DFT results

* AuCu<sub>2</sub>I<sub>3</sub> (P3m1): PBE+D4 atomic volume 29.1 Å³ per atom
* Li2BiNbO6 (R-3): WC atomic volume 11.6 Å³ per atom
* Ni2Ag3Cu2Ga (Pmmm), -3% biaxial strain in the (001) plane: SCAN N(E<sub>F</sub>) 0.284 states/eV per atom
* In<sub>2</sub>Ga<sub>2</sub>As<sub>3</sub>F<sub>3</sub> (R3): DFT-PBE electronic density of states near the Fermi level (within about 0.2 eV) 0.197 states/eV per atom
* AlVSe<sub>4</sub> (I-4), (001) plane strained biaxially by -2.4%: DFT-PBEsol computed smallest valence-to-conduction band gap at the same k-point 0.689 eV
* ZrTi<sub>2</sub>NbSi<sub>8</sub> (Pm), uniaxial strain ∥ [100]: -1%: DFT-r2SCAN atomic volume 15.0 Å³ per atom
* CuBiO<sub>2</sub> (Immm), (010) plane strained biaxially by -2.25%: LAK electron band mass 0.41 m_e
* NbVO<sub>4</sub> (Cmmm), uniaxial strain ∥ [001]: +2.25%: DFT-r2SCAN atomic volume 11.0 Å³ per atom